First-principles data

Formula	Space group	System	Method	Remark	Highest spin magnetic moment among all atomic sites [μB]
brownmillerite Ca₂Al₂O₅	-	Ca-site Y, substituted fraction x = 1/8	DFT-PBEsol	doubtful: the result may have an error that comes from the set-up or the analysis	0.051
monoclinic Mo₂VSe₅Te	Cm	two-dimensional (2D) nanosheet, 1-layer	HSE06+D3(BJ)	-	1.252
CsCrSe2	R-3m	(11-20) surface, 7.7 Å film	DFT-HSE06	-	3.303
orthorhombic CrGaSe₃	Cmc2₁	two-dimensional (2D) nanosheet, 2 ML	DFT (LDA)	-	3.315